According to r2SCAN with HSE06 band edges, Cr_Zr in HfO4Zr (space group P2_1) (ordered phase of the alloy, optimal growth conditions for incorporation, chemical potentials of -4.49 eV (Cr) and -9.04 eV (Zr) relative to their elemental references) (remark: not checked against measurements) has a formation energy at the VBM for charge state +2 of -0.95 eV, a formation energy at the VBM for charge state +1 of -0.04 eV, a formation energy at the VBM for charge state 0 of 1.39 eV, a formation energy at the VBM for charge state -1 of 3.42 eV, a formation energy at the VBM for charge state -2 of 7.86 eV and a formation energy at the VBM for charge state -4 of 18.97 eV.

According to r2SCAN with HSE06 band edges, Na_i in zinc-blende SeZn (best-case growth conditions for incorporation, μ_Na = -1.11 eV with the elemental standard state as zero) (remark: a lower state may be missing; not checked against measurements) has a formation energy at the VBM for charge state +1 of -0.31 eV and a formation energy (EF = Eg/2) of 0.90 eV.